Calculated properties

With r²SCAN+rVV10 shifted to the HSE06 gap, we obtain for rhombohedral GeSbTe3 [R-3, No. 148] a refractive index at long wavelengths of 4.37, an electronic permittivity of 19.1, a refractive index at 589 nm of 4.70, a birefringence at long wavelengths of 0.275, a birefringence at 589 nm of 0.108 and an onset of direct absorption at 1 per μm of 0.85 eV.
With r²SCAN shifted to the HSE06 gap, we obtain for monoclinic Na3BiMg2O6 [C2/m, No. 12] a refractive index at long wavelengths of 1.84, an electronic permittivity of 3.39, a refractive index at 589 nm of 1.89, a birefringence at long wavelengths of 0.086, a birefringence at 589 nm of 0.099 and a Abbe number of 21.
Calculations on perovskite sodium uranate(V) with r²SCAN+U shifted to the HSE06 gap yield a refractive index at long wavelengths of 2.01, an electronic permittivity of 4.04, a refractive index at 589 nm of 2.06, a birefringence at long wavelengths of 0.003, a birefringence at 589 nm of 0.004 and a Abbe number of 29.
Calculations on trigonal ordered EuI1.5Br0.5 [P3m1, No. 156] with r²SCAN+rVV10 shifted to the HSE06 gap yield a refractive index at long wavelengths of 1.88, an electronic permittivity of 3.55, a refractive index at 589 nm of 1.95, a birefringence at long wavelengths of 0.069, a birefringence at 589 nm of 0.098 and a Abbe number of 16.